First-principles data

subsurface interstitial O under the Si-terminated CoSi2(111) surface (the most weakly bound atom of an adsorbed layer of 4.0 O atoms/nm² (2 per cell), with the others left on the surface, most stable site up to 2.58 Å deep) was studied in rev-vdW-DF2 (remark: this method missed its lab check on pure metals; the thin clean slab is slightly more stable with its upper planes slid), where its energy relative to the adsorbed state O* equals 1.45 eV.
Within RPBE on rescaled rev-vdW-DF2 geometries, subsurface oxygen occupying an interstitial position in Si-terminated TaSi₂(101̄2) (adsorbate density 4.9 O nm⁻² (5/cell), lowest-energy subsurface position of the weakest-bound atom for depths down to 2.15 Å, remaining adsorbates on the surface) (remark: the same calculation in rev-vdW-DF2 missed its lab check on pure metals) is found to have an energy relative to the adsorbed state O* of 1.01 eV.
subsurface oxygen occupying an interstitial position in Al-terminated Al₃Ta(110) (adsorbate density 4.3 O nm⁻² (3/cell), lowest-energy subsurface position of the weakest-bound atom for depths down to 2.15 Å, remaining adsorbates on the surface) was studied in r2SCAN+rVV10 on rescaled rev-vdW-DF2 geometries (remark: the same calculation in rev-vdW-DF2 missed its lab check on pure metals), where its energy relative to the adsorbed state O* equals 2.16 eV.
subsurface interstitial O under the Al/Co-terminated CoAl(110) surface (the most weakly bound atom of an adsorbed layer of 10.3 O atoms/nm² (7 per cell), with the others left on the surface, most stable site 2.15 to 4.3 Å deep) was studied in rev-vdW-DF2 (remark: this method missed its lab check on pure metals; magnetic, but relaxed without spin; reference state: magnetic, but relaxed without spin), where its energy relative to the adsorbed state O* equals 2.35 eV.
Within r2SCAN+rVV10 on rescaled rev-vdW-DF2 geometries, O at a subsurface interstitial site of Ru(0001) (O adlayer at 5.2 at./nm² (3 at./cell), most weakly held atom buried at its energetically preferred site 2.15–4.3 Å down, rest of the layer still on the surface) (remark: the same calculation in rev-vdW-DF2 missed its lab check on pure metals) is found to have an energy relative to the adsorbed state O* of 3.75 eV.
Within r2SCAN+rVV10 on rescaled rev-vdW-DF2 geometries, oxygen interstitial in the subsurface region of tetragonal WSi₂(112) (Si-terminated) (adsorbate density 9.7 O nm⁻² (8/cell), lowest-energy subsurface position of the weakest-bound atom for depths down to 2.15 Å, remaining adsorbates on the surface) (remark: the same calculation in rev-vdW-DF2 missed its lab check on pure metals; the layer reconstructs the surface, and other reconstructions may be lower; metastable, as a structure with another adatom moved lies lower) is found to have an energy relative to the adsorbed state O* of 1.90 eV.
Within r2SCAN+rVV10 on rescaled rev-vdW-DF2 geometries, interstitial O in the subsurface of Al-terminated θ-CuAl₂(001) (O adlayer at 9.6 at./nm² (7 at./cell), most weakly held atom buried at its energetically preferred site 2.15–5 Å down, rest of the layer still on the surface) (remark: the same calculation in rev-vdW-DF2 missed its lab check on pure metals; the layer reconstructs the surface, and other reconstructions may be lower; a whole plane shifted sideways, so it may depend on the slab's size) is found to have an energy relative to the adsorbed state O* of 0.39 eV.
Within r2SCAN+rVV10 on rescaled rev-vdW-DF2 geometries, O at a subsurface interstitial site of Cu(111) (O adlayer at 15.8 at./nm² (8 at./cell), most weakly held atom buried at its energetically preferred site 2.15–4.3 Å down, rest of the layer still on the surface) (remark: the same calculation in rev-vdW-DF2 missed its lab check on pure metals; metastable, as a structure with a displaced host atom lies over 1 eV lower; reference state: magnetic, but relaxed without spin; reference state: metastable, as a structure with a displaced host atom lies over 1 eV lower) is found to have an energy relative to the adsorbed state O* of -1.85 eV.